Simulation summary

Compound	Space group	Method	Result
La4BiSe3	#221	r2SCAN+rVV10	reflectivity difference ΔR between polarisations at λ = 555 nm 0 points
ZnTe	#181	r2SCAN+rVV10	maximum acousto-optic figure of merit M_2 for longitudinal waves 9.73 10⁻¹⁵ s³/kg; maximum Brillouin figure of merit n⁷p²/(ρv) 246.6 10⁻⁹ m² s/kg; pressure derivative of the average refractive index (dn/dP) -5.91 10⁻³ per GPa; stress-optical constant C_max 17.3 per TPa
ZnGa4P4S	R3m	r2SCAN+rVV10	lattice contribution to the thermal conductivity at 300 K, maximized over direction (Boltzmann equation, r2SCAN functional) 36.10 W/(m K)
Ba3La2Ge2Se4	R-3m	r2SCAN+rVV10	density ρ 5.61 g/cc; decomposition energy ΔE_d (compound minus competing phases) 27 meV atom⁻¹; cohesive energy per atom 5.02 eV/atom; N(E_F) 0.24 per eV per atom